r²SCAN predicts that neutral V_Ta (site 1 of 3) in monoclinic NbTa4Hf3C8 in P2/m (32-atom host supercell, chemical potentials taken from the elemental phases) has a defect formation energy of 5.7 eV.
GGA-PBEsol gives P_Se in tetragonal GaAuSe2 in P42/m (site fraction 1/16) (remark: doubtful: it relaxed to a cell whose proportions differ from the given one's by over 8%) a net spin moment of the cell of 1 μB and a largest spin moment on one atom of 0.300 μB.
GGA-PBEsol predicts that the (001) surface of Ti4MoC4 in I4/m (4.3 Å film) has a surface energy of 1.9 J/m2.
GGA-PBEsol predicts that the (110) surface of Hf2Se3 in P21/m (12.7 Å film) has a density of states within about 0.2 eV of the Fermi level of 0.438 states/eV per atom.
r2SCAN+D3(BJ) gives monoclinic RbCsO2Cl(010) surface in Cm (9.7 Å slab) a density of states within about 0.2 eV of the Fermi level of 1.335 states/eV per atom.
GGA-PBEsol predicts that orthorhombic Ag4Au3 in Immm has an energy of formation of -0.1 eV/atom.
r2SCAN+D3(BJ) gives rhombohedral VZrHfSe6 in R3 a density of 6.253 g/cm³, a mean distance to the nearest neighbour of 2.576 Å, a lattice constant a of 6.332 Å, a lattice constant c of 18.23 Å, a mean distance from Zr to its 6 nearest neighbours of 2.669 Å and a mean distance from Hf to its 6 nearest neighbours of 2.643 Å.
r²SCAN gives trigonal Al4Mo3Ti5N4 in P3m1 an energy of formation of -0.9 eV/atom.